Th2O3Te [P4/nmm], compare: mixture by RPBE against the same mixture relaxed again -> RPBE reaction energy for formation from the competing phases 3 meV atom⁻¹
Fe2GaB2 [Cmmm], compare: mixture by RPBE against the same mixture relaxed again -> RPBE reaction energy for formation from the competing phases 72 meV atom⁻¹
MgZrNi3ZnSb3 [Cm], compare: mixture by RPBE against the same mixture relaxed again -> RPBE reaction energy for formation from the competing phases 28 meV atom⁻¹
samarium ruthenium germanide (Sm3Ru4Ge13) [Pm-3n], compare: mixture by RPBE against the same mixture -> RPBE reaction energy for formation from the competing phases 28 meV atom⁻¹
Y-Zn compound Y2Zn [Pnma], compare: mixture by RPBE against the same mixture relaxed again -> RPBE reaction energy for formation from the competing phases -8 meV atom⁻¹
CsTa3Si6N12 [P-62m], compare: mixture by RPBE against the same mixture relaxed again -> RPBE reaction energy for formation from the competing phases 28 meV atom⁻¹
Ca3MgSe4 [Pm-3m], compare: mixture by RPBE against the same mixture relaxed again -> RPBE reaction energy for formation from the competing phases 40 meV atom⁻¹
MgHf4Nb6Sn4C8 [P2/m], compare: mixture by RPBE against the same mixture relaxed again -> RPBE reaction energy for formation from the competing phases 30 meV atom⁻¹